First-principles data

1. Al₃P₂As [P3m1]: DFT-LDA electron effective mass m* 0.32 m₀
2. GeSi2 [P-3m1], +2% biaxial strain in the (0001) plane: r2SCAN meta-GGA electron effective mass m* 0.28 m₀
3. beta-NbNO, -1.5% (001) biaxial strain: DFT (PBE) electron effective mass m* 0.83 m₀
4. Mg₂ZnO₃ [P3m1], +0.8% (0001) biaxial strain: DFT-LDA electron effective mass m* 0.32 m₀
5. alpha-GeTe: mBJ electron effective mass m* 0.17 m₀
6. ordered In₀.₆Ga₀.₄P [R3m], -4.5% (0001) biaxial strain, out-of-plane dimension fixed: DFT (PBEsol) (remark: doubtful) electron effective mass m* 0.10 m₀
7. LiAuClI [Pmm2]: PBE+D3(BJ) electron effective mass m* 0.28 m₀
8. Sc2Al3B3N8 [Pm], at 2 GPa: DFT (PBEsol) electron effective mass m* 1.18 m₀
9. ilmenite-type MgTiO₃: DFT (PBEsol) (remark: doubtful) electron effective mass m* 3.34 m₀
10. Ba₂YTaF₁₂ [C222], under uniaxial strain of +1% in the [010] direction: AM05 (remark: doubtful) electron effective mass m* 7.31 m₀
11. K₂NaCl₃ [I4/mmm], -3% (001) biaxial strain: r2SCAN meta-GGA electron effective mass m* 0.44 m₀
12. Cu₃TaAs₂I₂ [Cmm2], +1.5% (010) biaxial strain: DFT (PBE) electron effective mass m* 1.27 m₀
13. ordered Hf₀.₅Ti₀.₅O₂ [I4̄m2], +1.5% (110) biaxial strain: SCAN electron effective mass m* 0.84 m₀
14. Pb8S6SeTe [R-3m], -1% uniaxial strain along [0001]: SCAN electron effective mass m* 0.16 m₀
15. LuScO₃ [R3m]: mBJ electron effective mass m* 1.00 m₀
16. ordered Mo₀.₂₅W₀.₇₅Te₂ [Imm2], under uniaxial strain of -1.5% in the [001] direction: rev-vdW-DF2 (remark: doubtful) electron effective mass m* 0.44 m₀
17. BiScO₃ [R3c]: DFT (PBE) electron effective mass m* 0.71 m₀
18. NaLuS₂ [R3̄m], [11̄00]–[112̄0] shear strain: +2.4%: r2SCAN meta-GGA (remark: doubtful) electron effective mass m* 0.51 m₀
19. Al₇Ga₂P₃As₆ [Cm], under uniaxial strain of -1.5% in the [100] direction: GLLB-SC electron effective mass m* 0.35 m₀
20. Pb2STe [Pmm2], +3% biaxial strain in the (100) plane, other dimensions held: GLLB-SC electron effective mass m* 0.21 m₀
21. 8H-SiC [P6₃mc], +3% (101̄0) biaxial strain: DFT-LDA electron effective mass m* 0.39 m₀; vs experiment: unstrained SiC (phase not stated): electron mass 0.6 m_e (mean value)
22. CrOBr, sheet, isotropic in-plane strain of +3%: PBE+U electron effective mass m* 1.00 m₀
23. LiInSeTe [I2₁2₁2₁], +1.5% (001) biaxial strain: DFT-LDA electron effective mass m* 0.18 m₀
24. ordered Sn₀.₅Ge₁.₅SiN₄ [Pm], +2.4% axial strain along [100] at fixed cross-section: PBE+D3(BJ) electron effective mass m* 0.30 m₀